Experimentally, Mg0.5Zn0.5O (alloy) has a band gap of 4.5 eV (film). Calculations on MgZnO2 (magnesium zinc oxide) (R-3m, rhombohedral) (+2.4% biaxial strain in the (0001) plane) with PBE+D3(BJ) yield a theoretical electronic band gap of 2.5 eV.

With DFT (PBEsol), we obtain for a sheet of HfSeTe (+4.8% biaxial strain in its plane) an energy difference ΔE with respect to the unstrained lattice of 35.08 meV per atom and an average in-plane stress σ2D (+ tensile, − compressive) of 2.690 N/m.

Calculations on MnFe2 (P-3m1) (+1.5% biaxial strain in the (0001) plane, other dimensions held) with DFT (PBE) yield an average nearest-neighbor distance of 2.428 Å, a distance from manganese to the closest atom in its first coordination shell of 2.428 Å and a longest Mn–neighbour distance in the first coordination sphere of 2.487 Å.

With MACE-MPA-0 (machine-learned potential), we obtain for RuNbN2 (ruthenium niobium nitride) (P3m1, trigonal) a cell volume per atom of 12 Å³/atom.

With DFT-LDA, we obtain for simple cubic Sb (at 2 GPa) a DOS within ~0.2 eV of EF of 0.455 states/eV per atom and an average vF of 16.49 10⁵ m/s.

With PBE+U, we obtain for Na4Eu2SiAs4 (Cc) a maximum atom-resolved spin moment of 6.750 μ_B.

Calculations on B6N5P (P-6m2, hexagonal) with GFN1-xTB (tight binding) yield an elastic stiffness c44 of 2.30 GPa and a Poisson's ratio (Voigt–Reuss–Hill average) of 0.304.

Calculations on ZrHfS2Se2 (P3m1, trigonal) with PBE+D3(BJ) yield an E_f of -1.5 eV/atom.

Calculations on MgCd3Te4 (magnesium cadmium telluride) (Cm, monoclinic) (-1.2% biaxial strain in the (010) plane) with DFT-LDA yield a theoretical minimum direct band gap of 1.024 eV.

Calculations on ZrRuN2 (zirconium ruthenium nitride) (R-3m, rhombohedral) (-1% biaxial strain in the (0001) plane) with DFT (PBE) yield a cell volume per atom of 11 Å³/atom.

Calculations on TaAg intermetallic (Cmmm, orthorhombic) with vdW-DF2 yield a DOS within ~0.2 eV of EF of 0.742 states/eV per atom and an average vF of 5.422 10⁵ m/s.

Calculations on wurtzite MgTe (P63mc, hexagonal) (+1% biaxial strain in the (0001) plane, other dimensions held) with DFT (PBEsol) yield a harmonic average of the effective mass of holes over crystal directions of 0.438 mₑ.

With DFT (PBEsol), we obtain for Hf2ZrNbO8 (hafnium zirconium niobium oxide) (Pmm2, orthorhombic) (+2% uniaxial strain along [100], other dimensions held) an average nearest-neighbor distance of 2.063 Å, a distance from zirconium to the closest atom in its first coordination shell of 2.071 Å and a longest Zr–neighbour distance in the first coordination sphere of 2.087 Å.

Calculations on In7PAs5Sb (R3m, rhombohedral) with DFT (PBEsol) yield an E_f of -0.2 eV/atom.

With DFT (PBEsol), we obtain for Pd3Co2NiSi3 (palladium cobalt nickel silicide) (Pm, monoclinic) a density ρ of 8.621 g cm⁻³, an average nearest-neighbor distance of 2.294 Å, a lattice parameter a of 5.960 Å, a b-axis length of 3.508 Å, a c-axis lattice parameter of 6.068 Å and a lattice parameter β (conventional cell) of 118.3 deg.

Calculations on a sheet of Bi2Te3 with DFT-LDA yield an ionization potential (IP) of 5.5 eV.